Crystal  Space group  Theory  Result
CaSe2O5  Pbca  DFT (r2SCAN)  main component V_zz of the EFG tensor at Ca -1.28 ×10²¹ V/m²; η_Q(Ca) 0.99; magnitude of C_Q(Ca) 1.27 MHz; Ca NQR frequency ν_NQR (highest line) 0.243 MHz
YNiSi3  I4mm  DFT (r2SCAN)  bare Drude plasma energy 5.08 eV; lowest bare plasma energy over all polarisations 3.43 eV; energy of the lowest-lying plasmon 17.31 eV; α_s (opaque sample) 39 %; T_vis of a 10 nm film 17 %; spectral width of the hyperbolic regime 0.00 eV
monoclinic Pt₄Pd₂V  #12  DFT (r2SCAN)  density of states at the Fermi energy including spin-orbit interaction 0.91 per eV per atom
tetragonal Ir₉Ta₂Zr  #123  DFT (r2SCAN)  NN Ta–Ir separation 2.72 Å; minimum Ir–Ir interatomic distance 2.74 Å; NN Zr–Ir separation 2.77 Å
rhombohedral Pu₃NaK₂O₁₂  #166  r²SCAN shifted to the HSE06 gap  static index of refraction (electronic only) 2.18; high-frequency dielectric constant 4.75; n at 589 nm 2.36; Δn (long-wavelength limit) 0.194; birefringence at 589 nm 0.368; direct absorption edge (α = 1 μm⁻¹) 2.90 eV
CsTlRuCl6  P312  r²SCAN+rVV10 shifted to the HSE06 gap  static index of refraction (electronic only) 2.50; high-frequency dielectric constant 6.25; Δn (long-wavelength limit) 0.929; birefringence at 589 nm 1.826; direct absorption edge (α = 1 μm⁻¹) 1.45 eV; calculated absorption onset relative to the band gap 0.13 eV
MnGeO4  I41md  r²SCAN+U  conduction-band effective mass parallel to the ab plane 0.72 m0; m_e*[001] 11 m0
tetragonal VFeTl₂F₆  #139  r²SCAN+U  E_hull 11 meV per atom; volumetric mass density 7.11 g/cm3; E_form (SOC) -2.422 eV/atom
monoclinic Na₃FeSiO₇C  #11  r²SCAN+U  mean atomic volume 11.5 Å³/atom
Rb2ZrBr4F2  C2/m  r²SCAN+rVV10  Rb 4p orbital occupancy per atom 6.0; occupied Rb 4p band center relative to the valence band maximum -9.11 eV; Zr 4d orbital occupancy per atom 1.9; occupied Zr 4d band center relative to the valence band maximum -3.04 eV; Br 4p orbital occupancy per atom 5.5; occupied Br 4p band center relative to the valence band maximum -1.33 eV
tetragonal In₆CuLa  #123  DFT (r2SCAN)  mean atomic volume 25.1 Å³/atom
Ba2Pt4Ga3Sn  P-4m2  DFT (r2SCAN)  σ_abs/V for a small spherical nanoparticle in water at λ = 400–700 nm 27 μm²/μm³; σ_abs/V for a small spherical nanoparticle in water at λ = 700–1350 nm 5.1 μm²/μm³